Crystal; Symmetry; System; Functional; Remark; Result; experiment
CsRbNa2Ti2O6; Amm2; +1.2% uniaxial strain along [100]; PBEsol; -; volume 15.3 Å3/atom; -
ScAlO3; R-3, No. 148; -; HSE06; -; calculated min. direct gap 6.471 eV; -
BaSr2ZrAl2O9; P-3m1; -0.5% biaxial strain in the (0001) plane; MS1; -; calculated bandgap energy 0.00 eV; -
Ru2CuAl3; Cmmm, No. 65; P = 7.5 GPa; HSE06; -; volume 12.6 Å3/atom; -
K2GeH6; Fm-3m, No. 225; -; MS2; -; calculated bandgap energy 1.50 eV; -
Nb5Ge; Cmmm, No. 65; -; PBEsol; -; ΔE_f -0.19 eV atom⁻¹; -
LuCuO2; R-3m, No. 166; -; MACE-MPA-0 (machine-learned potential); -; "modulus of rigidity (Hill average) 42.59 GPa; Young's modulus E in the Hill approximation 115.2 GPa; C11 198.0 GPa; C12 71.83 GPa; C13 92.80 GPa; C33 280.9 GPa"; -
CrAs2; C2/m; +4.5% uniaxial strain along [001]; OFR2; -; volume 15.3 Å3/atom; -
MgAlB4; P6/mmm; 2 + 2 superlattice; HSE06; -; calculated bandgap energy 0.00 eV; MgAlB4 (phase not stated): band gap = 0 eV (a metal, no gap)
wurtzite-derived Mg2SbN3; -; -; PBEsol; -; θ_D from the mean sound velocity 511.0 K; -
Ti4NbCo; P4/mmm, No. 123; under +4.5% shear between [001] and [100]; PBEsol; -; net magnetization 0.03 μB per atom; -
Al2GeTe; I-42d, No. 122; under +1.5% shear between [100] and [001]; PBEsol; -; lowest zone-centre optic mode frequency (negative when imaginary) 65.86 cm-1; -
KZn2AlO4; I-42m, No. 121; -; r2SCAN; -; ΔE_f -2.13 eV atom⁻¹; -
SeO2; P212121; -; HSE06; -; calculated min. direct gap 4.760 eV; -
Ti3W5; C2; -; PBEsol; -; "density of states within about 0.2 eV of the Fermi energy 0.941 states/eV per atom; modulus of rigidity (Hill average) 82.81 GPa; Young's modulus E in the Hill approximation 221.7 GPa; ν (Hill average) 0.339; longitudinal sound velocity v_l (polycrystalline) 4.903 km s⁻¹; aggregate shear-wave velocity V_S 2.421 km s⁻¹"; -
HfO2; P42/nmc, No. 137; (100) biaxial strain, ε = +2.4%; revTPSS; -; "strain energy per atom 10.53 meV atom⁻¹; mean in-plane stress σ_∥ (positive = tensile) 6.258 GPa"; -
HfZr2NbN4; P3m1, No. 156; -; PET-OMat-S (machine-learned potential); -; "C44 112.3 GPa; ν (Hill average) 0.266; longitudinal sound velocity v_l (polycrystalline) 6.963 km s⁻¹; aggregate shear-wave velocity V_S 3.933 km s⁻¹; θ_D from the mean sound velocity 573.9 K"; -
Ba2ZnO2Cl2; C2/m, No. 12; -; SevenNet-l3i5 (machine-learned potential); -; ΔE_f -2.28 eV atom⁻¹; -
AlPt5P; P4/mmm; -; HSEsol; without LO-TO splitting; highest Γ-point phonon frequency 370 cm-1; -
CuTiF6; Fm-3m, No. 225; -; MS2; doubtful: it includes the strain energy of another functional's geometry; ΔE_f -2.59 eV atom⁻¹; -
spinel Ni2GeO4; -; (001) biaxial strain, ε = -2%; PBEsol0; -; volume 9.5 Å3/atom; -
MoRuAg; I4mm, No. 107; -; PET-OMAD-S (machine-learned potential); -; ΔE_f 0.35 eV atom⁻¹; -
AuInSn; F-43m, No. 216; -; PET-OMAD-S (machine-learned potential); -; bulk modulus K 67 GPa; -
Cd5Zn; P-6m2, No. 187; -; mBEEF; doubtful: it relaxed to a cell whose proportions differ from the given one's by over 8%; density of states within about 0.2 eV of the Fermi energy 0.199 states/eV per atom; -